Calculated properties

Compound & Symmetry & System & Theory & Remark & ¹⁷O Fermi contact term [MHz] & Electron–nuclear dipolar coupling constant T for ¹⁷O (A∥ = A$_{iso}$ + 2T) [MHz] & Oxygen-17 quadrupole coupling constant (QCC) [MHz] & Spin density integrated over the atom's Voronoi cell [electrons] \\
\hline
monoclinic ZrO$_2$ & P2$_1$/c & complex formed by a Nb-for-Zr substitution and a F-for-O substitution, charge 0, spin 1, on the O site with 3 Zr at a mean 2.09 Å, about C1 symmetry, nucleus: O with 3 Zr at 2.14 to 2.24 Å and 1 Nb at 2.18 Å, 2.18 Å from the atom with the most spin & DD-PBE0 on HSE06 geometries & - & 2.23 & 1.51 & -1.42 & 0.058 \\
bixbyite In$_2$O$_3$ & - & complex formed by a F interstitial and a Hf-for-In substitution, charge +1, spin 1/2, on the In site with 6 O at a mean 2.19 Å, about C1 symmetry, nucleus: O with 4 In at 2.13 to 2.23 Å, 2.62 Å from the atom with the most spin & DD-PBE0 on HSE06 geometries & a lower, rearranged state exists & -10.9 & -12.4 & -1.11 & 0.069 \\
sapphire (Al$_2$O$_3$) & - & complex formed by a Zr-for-Al substitution and a C-for-Al substitution, charge +1, spin 1/2, about C3 symmetry, nucleus: O with 1 C at 1.39 Å and 3 Al at 1.96 to 2.21 Å, 1.39 Å from the atom with the most spin, mean of 3 alike & DD-PBE0 on HSE06 geometries & this charge is never the stable one & -36.4 & -12.8 & -9.34 & 0.064 \\
monoclinic HfO$_2$ & - & complex formed by a Ta-for-Hf substitution and a S-for-O substitution, charge -1, spin 1, on the O site with 3 Hf at a mean 2.08 Å, about C1 symmetry, nucleus: O with 3 Hf at 2.13 to 2.18 Å and 1 Ta at 2.19 Å, 2.19 Å from the atom with the most spin & PBEsol on HSE06 geometries & - & 0.61 & 2.28 & 0.71 & 0.083 \\
ordered Hf$_{0.5}$Zr$_{0.5}$O$_2$ & Pc & complex formed by a Ga-for-Hf substitution and a F-for-O substitution, polar orthorhombic phase, Hf and Zr in alternate (001) planes, charge +1, spin 1/2, on the O site with 2 Hf and 1 Zr at a mean 2.11 Å, about C1 symmetry, nucleus: O with 2 Hf at 2.01 to 2.21 Å and 1 Zr at 2.16 Å, 2.68 Å from the atom with the most spin & PBEsol on HSE06 geometries & a lower, rearranged state exists & -5.39 & -14.0 & 1.53 & 0.088 \\